Calculations on diffusion of the Ti vacancy along the coincidence interface of C54 TiSi2(001) with Ru(0001) (matched at 1:3 surface cells, rotated by 29.9°, Ru strained by 2% and 1.4%, with a the shortest axis and c the longest) with RPBE (remark: the same calculation in r2SCAN missed its lab check; an idealized interface) yield a ΔE_seg (reference: same defect in bulk TiSi₂, negative = segregation favored) of -1.04 eV.
With r²SCAN-D4//ωB97X-D3(BJ), we obtain for the reaction of WOF₄ with CH₃OH to form WO(CH₃O)F₃ and HF in the gas phase (remark: the same calculation in ωB97M-V missed its lab check on transition metals' reaction enthalpies) a ΔrH(298 K) of 4.1 kJ/mol.
Calculations on H_i near the a-Al₂O₃/bixbyite In₂O₃(001) interface (amorphous Al₂O₃ layer, 4.9 Å away from interface 2, bonded to 1 oxygen when the charge is +1 and to 2 aluminum when it is -1) with TASK (remark: one site in one model; one charge is only metastable; the same calculation in HSE06 missed its lab check) yield an ε(+1/0) − E_VBM of bixbyite In₂O₃ of 4.62 eV and an ε(+1/-1) − E_VBM of bixbyite In₂O₃ of 3.13 eV.
Calculations on gaseous IrCl(PF3)2 (name: chlorobis(trifluorophosphine)iridium) with ωB97M-V without VV10//ωB97X-D3(BJ) yield a permanent electric dipole moment of 1.98 D.
Calculations on the reaction [C4H7O]* + Mo(NtBu)2(NMe2)2 → NMe2* + [C4H7O]Mo(NtBu)2(NMe2)* (Mo(NtBu)2(NMe2)2 = bis(tert-butylimido)bis(dimethylamido)molybdenum) at a full inhibitor layer of butanal (bound by butanal → C4H7O* + ½ H2; 5.6 per nm²), less one molecule per cell, on clean (100) surface of TiN (1.78 nm² slab cell, gas phase at 10 Pa) with transition-state theory on rev-vdW-DF2//r²SCAN+rVV10 (remark: not checked against measurements; a product has no bond to the surface, and might desorb; an unconfirmed saddle; other bonds change too; with estimated vibrations) yield a log10 of the net rate per site in s⁻¹ at 150 °C, ignoring competing reactions of -29.6, a log10 of the net rate per site in s⁻¹ at 250 °C, ignoring competing reactions of -25.3 and a log10 of the net rate per site in s⁻¹ at 350 °C, ignoring competing reactions of -22.4.
With HISS, we obtain for a Si dangling bond (backed by three Si, a centre of the Pb family) with added S near the interface of Si₄O₅N₂/Si(001) (0.9 Å on the silicon side of interface no. 1) (remark: one site in one model; shallow levels aren't counted; a lower structure may be missing; the passivant also bonds to other atoms; a nearby site is lower; a lower state of another sort isn't counted; includes a wider rearrangement of the stack) a stable defect charge at EF − EV = 0, with EV that of Si of 1 e and an equilibrium charge state at EF = EC in Si of -1 e.
Calculations on single Sb adatom on a free-standing h-BN monolayer containing a single N vacancy (TS for passing through the sheet) with r²SCAN+rVV10 yield an out-of-plane position relative to the sheet centre plane of 0.03 Å, a Bader charge of Sb of 0.13 e, a μ_Sb (Hirshfeld) of 0.00 μ_B, a spin moment of the whole cell (N↑ − N↓) of 0 μ_B, a closest Sb–B distance of 1.94 Å and a sheet distortion energy (E_dist) of 5.89 eV.
Calculations on the elementary step SiBrCl₃* + * → SiBrCl₂* + Cl* on TaSi₂(10-12) with Si termination with harmonic transition-state theory on RPBE//rev-vdW-DF2 yield a log10 of the reverse rate constant in s⁻¹ at 300 °C, per site at unit coverages of 0.8 and a log₁₀ of the surface reaction probability per collision from the gas phase at 300 °C of -13.2.
Calculations on Pca2₁ Hf₀.₅Zr₀.₅O₂ with 6.25% Ce on the cation sites ((001) film, +1% biaxial strain, Hf₁₅Zr₁₅Ce₂O₆₄ SQS cell, single domain, axis 1 = long axis, axis 3 ∥ P (fluorite reference)) with PBEsol (remark: not checked against measurements) yield an elastic stiffness C11 of 317 GPa, an elastic stiffness C22 of 369 GPa, an elastic stiffness C33 of 353 GPa, an elastic stiffness C23 of 121 GPa, an elastic stiffness C13 of 99 GPa and an elastic stiffness C12 of 119 GPa.
Calculations on the gas-phase dissociative electron attachment e⁻ + LuOCl → LuO + Cl⁻ with CCSD(T)//ωB97X-D3(BJ) (remark: not checked against measurements) yield a thermodynamic threshold (T = 0 K) of 0.88 eV.
Calculations on wurtzite GaN with Mg on 8.33% of the cation sites and Nb on 4.17% of the cation sites (stress-free, one quasi-random Ga42Mg4Nb2N48 cell, single domain) with PBEsol (remark: not checked against measurements) yield an elastic stiffness C11 of 314 GPa, an elastic stiffness C12 of 124 GPa, an elastic stiffness C13 of 97 GPa, an elastic stiffness C33 of 333 GPa and an elastic stiffness C44 of 83 GPa.
With ωB97M-V//r²SCAN+rVV10 with a CCSD(T) cluster correction, we obtain for the etch step (*O)3Si(OH) + HF(g) + NH3(g) → (*O)3SiF + H2O(g) + NH3(g) (HF replacing OH, with NH3 as the proton's relay) on amorphous SiO2 with 4.1 OH per nm² (at a site where one Si atom starts bonded to O at 1.60, O at 1.63, O at 1.64, O at 1.64 Å, 1.45 nm² cell) (remark: r2SCAN+rVV10 missed its lab check on barriers; a higher saddle may lie on the way; one patch of a glass that a learned potential made; one site of one small amorphous model; the surface is metastable, as it has a lower form) an activation energy from the adsorbed state of 0.90 eV, a transition-state energy relative to the separated reactants of -0.65 eV, a reverse reaction barrier with an intermediate as the initial state of 0.38 eV and an overall barrier height with desorption, max(Ej − Ei) for state j after state i of 1.30 eV.